Compound; Symmetry; Functional; Remark; Result
CeOS; #216; r²SCAN+D3(BJ); doubtful: the cell is unstable against strain in DFT; "elastic constant C11 194.2 GPa; elastic constant C12 70.03 GPa; elastic constant C44 -183.3 GPa"
ordered Ca0.25Ba0.75O2; #148; SevenNet-l3i5 (machine-learned potential); -; "elastic constant C11 73.94 GPa; elastic constant C12 78.08 GPa; elastic constant C13 45.94 GPa; elastic constant C33 90.52 GPa; elastic constant C44 -20.89 GPa"
Ba2LaTaO6; R-3; PBE; doubtful: the cell is unstable against strain in DFT; "elastic constant C11 163.5 GPa; elastic constant C12 129.3 GPa; elastic constant C13 85.07 GPa; elastic constant C33 166.9 GPa; elastic constant C44 4.09 GPa"
calcium zinc telluride (CaZnTe2); #166; PET-OMat-S (machine-learned potential); -; "elastic constant C11 53.53 GPa; elastic constant C12 49.37 GPa; elastic constant C13 29.40 GPa; elastic constant C33 74.82 GPa; elastic constant C44 8.45 GPa"